formula	space group	theory	ΔH_f [eV per atom]
LaY2NbO7	Cmcm	MACE-MPA-0 (machine-learned potential)	-3.47